Computed values

subsurface interstitial H under the Mo/Si-terminated tetragonal MoSi2(110) surface, 5 H adatoms per cell (9.3 nm⁻²), the most weakly bound one moved to its preferred site between 2.15 and 4.3 Å deep while the rest remain adsorbed
functional: rev-vdW-DF2
Δr_max of the host atoms (due to all H in the cell): 0.22 Å
host-lattice strain energy per cell due to all H atoms: 0.41 eV

an extra Ni atom in hydrogenated amorphous silicon carbonitride (SiCN:H) with 21% H, charge +3, Fermi level at mid-gap, mean over cells' lowest sites
functional: DD-PBE0 on r2SCAN geometries
remark: not checked against measurements; the glass is a bond-switching model; the guest binds to a flaw of the glass in some cells; the glass settled further in some cells; charge or spin leaves the guest in some cells
E_sol vs. isolated Ni atom: -0.10 eV